Calculated properties

DFT-PBE gives YbSi (space group Cmcm) (+1% (100) biaxial strain) a longest Yb bond length in the first coordination shell of 3.915 angstrom and a strain perpendicular to the (100) plane of -0.664 %.